{"formula": "ordered In0.5Ga0.5AlO3", "sg": "Cm", "xc": "LDA", "lattice parameter along the a axis [Å]": 10.77, "b [Å]": 3.172, "c-axis lattice parameter [Å]": 6.559, "density [g/cm^3]": 5.194, "mean NN distance [Å]": 1.845, "conventional unit cell angle β [degrees]": 107.4}
{"formula": "ordered Sn0.25Si0.75O2", "sg": "C2", "case": "-3.6% biaxial strain in the (001) plane", "xc": "PBEsol", "lattice parameter along the a axis [Å]": 6.959, "b [Å]": 6.922, "c-axis lattice parameter [Å]": 7.252, "density [g/cm^3]": 3.146, "mean NN distance [Å]": 1.653, "smallest first-neighbour distance of tin [Å]": 1.942}
{"formula": "CsK2MnF5", "sg": "P4/mbm", "xc": "PBE+U", "lattice parameter along the a axis [Å]": 7.444, "c-axis lattice parameter [Å]": 6.529}
{"formula": "ordered Hf0.25Zr0.25Ti0.5GeSi", "sg": "C2", "case": "-1.2% uniaxial strain along [100]", "xc": "PBEsol", "lattice parameter along the a axis [Å]": 8.734, "b [Å]": 8.565, "c-axis lattice parameter [Å]": 5.020, "density [g/cm^3]": 6.795, "mean NN distance [Å]": 2.606, "smallest first-neighbour distance of hafnium [Å]": 2.621}